{"compound": "sodium platinum oxide Na3PtO4", "space_group": "P2/c, No. 13", "method": "HSE", "calculated bandgap [eV]": 0.94}